DFT results

Q: What does MACE-MPA-0 (machine-learned potential) give for LaScAl2O6 [P-3m1]?
A: The lowest ω_opt(Γ) (< 0 if imaginary) is 106.0 1/cm.

Task: estimate the SevenNet-0 (machine-learned potential) result for ScHfC₂ [No. 166].
Answer: lowest ω_opt(Γ) (< 0 if imaginary) 173.1 1/cm

Task: estimate the PET-MAD-S 1.6 (machine-learned potential) result for Ni₂NBr [No. 115] (remark: doubtful: it relaxed to a cell whose proportions differ from the given one's by over 8%).
Answer: lowest ω_opt(Γ) (< 0 if imaginary) 118.5 1/cm

Q: What does GFN1-xTB (tight binding) give for ordered Ge₀.₇₅Si₀.₂₅ [No. 156] (-0.5% strain applied along the [0001] axis)?
A: The lowest ω_opt(Γ) (< 0 if imaginary) is 53.65 1/cm.

Task: estimate the PBE result for KBiSn₂O₆ [No. 225].
Answer: lowest ω_opt(Γ) (< 0 if imaginary) -276.1 1/cm

Q: What does PBEsol give for Na₆S₅O [No. 157] (under biaxial strain of -1.5% in the (0001) plane, other dimensions fixed)?
A: The lowest ω_opt(Γ) (< 0 if imaginary) is 42.17 1/cm.

Q: What does MACE-MPA-0+D3(BJ) (machine-learned potential) give for ordered Sn₀.₅Si₀.₅O₂ [No. 3]?
A: The lowest ω_opt(Γ) (< 0 if imaginary) is 59.42 1/cm.

Task: estimate the PET-OMAD-S (machine-learned potential) result for AuInSn [Amm2].
Answer: lowest ω_opt(Γ) (< 0 if imaginary) 26.78 1/cm

Q: What does PBE give for zinc-blende ZnS [F-43m] (-2.4% uniaxial strain along [110])?
A: The lowest ω_opt(Γ) (< 0 if imaginary) is 262.8 1/cm, the mean high-frequency relative permittivity is 6.004 and the long-wavelength refractive index n∞ averaged over polarisation directions is 2.450.
When unstrained ZnS (zincblende, F-43m) is measured, the electronic permittivity is 5.07 and the refractive index is 2.37 (average index).

Task: estimate the WC result for Cs2IBr [Fm-3m].
Answer: lowest ω_opt(Γ) (< 0 if imaginary) 56.97 1/cm

Q: What does LDA give for stishovite (SiO₂) [No. 136] (shear strain of +1.2% between the [100] and [001] directions)?
A: The lowest ω_opt(Γ) (< 0 if imaginary) is 216.3 1/cm and the mean high-frequency relative permittivity is 3.421.
In experiments on unstrained SiO2 (amorphous), the electronic permittivity is 2.25.

Task: estimate the SevenNet-l3i5 (machine-learned potential) result for ordered Cd₀.₅Zn₀.₅Sc₂O₄ [No. 216].
Answer: lowest ω_opt(Γ) (< 0 if imaginary) 116.6 1/cm

Q: What does PET-MAD-S 1.6 (machine-learned potential) give for SrCd₂As₂ [No. 164]?
A: The lowest ω_opt(Γ) (< 0 if imaginary) is 61.69 1/cm.

Task: estimate the PBE result for rhombohedral perovskite LaGaO₃.
Answer: lowest ω_opt(Γ) (< 0 if imaginary) 24.42 1/cm

Q: What does rev-vdW-DF2 give for HfSSe [No. 156]?
A: The lowest ω_opt(Γ) (< 0 if imaginary) is 108.6 1/cm.

Task: estimate the PBE+D3(BJ) result for ordered Mg₀.₇₅Zn₀.₂₅O [No. 221].
Answer: lowest ω_opt(Γ) (< 0 if imaginary) 169.3 1/cm

Task: estimate the PET-OMat-S (machine-learned potential) result for rhombohedral Bi.
Answer: lowest ω_opt(Γ) (< 0 if imaginary) 78.61 1/cm

Task: estimate the PBE result for wurtzite InAs (+1% strain applied along the [1-100] axis).
Answer: lowest ω_opt(Γ) (< 0 if imaginary) 38.52 1/cm

Task: estimate the PBEsol result for ordered In₀.₅Al₀.₅N [No. 156] (in the InGaN₂ lattice).
Answer: lowest ω_opt(Γ) (< 0 if imaginary) 69.62 1/cm

Task: estimate the PBE+D3(BJ) result for GaBNAs [No. 187] (+2% strain applied along the [11-20] axis).
Answer: lowest ω_opt(Γ) (< 0 if imaginary) 18.81 1/cm

Task: estimate the PET-OMat-S (machine-learned potential) result for SrMg₂SnH₈ [No. 164].
Answer: lowest ω_opt(Γ) (< 0 if imaginary) -306.9 1/cm

Task: estimate the PET-OMAD-S (machine-learned potential) result for CaZrNP [No. 160].
Answer: lowest ω_opt(Γ) (< 0 if imaginary) 140.7 1/cm

Q: What does PET-OMat-S (machine-learned potential) give for ordered Mg₀.₂₅Zn₀.₇₅S [No. 156] (under biaxial strain of +1.5% in the (0001) plane, other dimensions fixed)?
A: The lowest ω_opt(Γ) (< 0 if imaginary) is 54.83 1/cm.

Q: What does MACE-MPA-0 (machine-learned potential) give for ordered Ga₀.₅Al₀.₅N [No. 187]?
A: The lowest ω_opt(Γ) (< 0 if imaginary) is -289.6 1/cm.

Task: estimate the GFN1-xTB (tight binding) result for Ge₅C₃ [No. 156] (remark: doubtful: this method may have relaxed the cell to another structure than the given one).
Answer: lowest ω_opt(Γ) (< 0 if imaginary) -569.4 1/cm

Q: What does SevenNet-0 (machine-learned potential) give for ordered Ge₀.₃₇₅Si₀.₆₂₅ [No. 25]?
A: The lowest ω_opt(Γ) (< 0 if imaginary) is 95.56 1/cm.

Task: estimate the MACE-MPA-0+D3(BJ) (machine-learned potential) result for ordered PbHf₀.₅Zr₀.₅O₃ [No. 123].
Answer: lowest ω_opt(Γ) (< 0 if imaginary) -118.1 1/cm

Q: What does MACE-MPA-0 (machine-learned potential) give for ordered Sn₀.₁₂₅Si₀.₈₇₅C [No. 156]?
A: The lowest ω_opt(Γ) (< 0 if imaginary) is 73.50 1/cm.

Q: What does PBEsol+D3 give for ordered Cd₀.₅Hg₀.₅Se [No. 31] (remark: doubtful: this method may have relaxed the cell to another structure than the given one)?
A: The lowest ω_opt(Γ) (< 0 if imaginary) is 16.33 1/cm.

Q: What does PBEsol give for ScNbSi2 [Pmn21] (-2.4% biaxial strain in the (010) plane)?
A: The lowest ω_opt(Γ) (< 0 if imaginary) is 161.7 1/cm.

Q: What does CHGNet 0.3.0 (machine-learned potential) give for LaCuZr₂O₆ [No. 123]?
A: The lowest ω_opt(Γ) (< 0 if imaginary) is -137.8 1/cm.

Task: estimate the Stillinger-Weber (force field) result for ordered Cd₀.₅Zn₀.₅S₀.₇₅Se₀.₂₅ [No. 8].
Answer: lowest ω_opt(Γ) (< 0 if imaginary) 88.60 1/cm